Si dangling-bond defect of the Si_2O≡Si type near the interface of Al$_{2}$O$_{3}$ on Si(001), 0.6 Å into the Si from interface 2, the lower (001) face of Si against Al2O3, total charge 0, reaction: Si• + HCl → Si-Cl + H by HISS (remark: one path at one site in one model; the released atom ends up bonded, not free; an end point may not be fully relaxed; more than one step, with one saddle converged; not checked against measurements) => TS energy referenced to the separated reactants, neutral dangling bond and gas-phase HCl 1.01 eV